acetone adsorbed on bare Co(0001), non-dissociative adsorption, θ = 1.19 nm⁻² by r²SCAN+rVV10 -> shortest bond from adsorbate O to surface Co 2.02 Å, shortest bond from adsorbate C to surface Co 2.02 Å, largest change in C-O bond length on adsorption 0.162 Å